First-principles data

Formula & Symmetry & System & Theory & Remark & Surface formation energy [J m-2] \\
\hline
lithium aluminum tungsten nitride (LiAlW₂N₄) & Pnnm, orthorhombic & (100) facet & r2SCAN meta-GGA & - & 2.87 \\
Mo-Mn compound MoMn & Fd3̄m, cubic & (100) facet & r2SCAN meta-GGA & - & 2.41 \\
bismuth iron molybdenum oxide (Bi₂FeMoO₇) & P4₁, tetragonal & (101) facet & r2SCAN+rVV10 & may be polar & 0.80 \\
nickel ferrite & Ima2, orthorhombic & (031) facet & r2SCAN+U & may be polar & 1.45 \\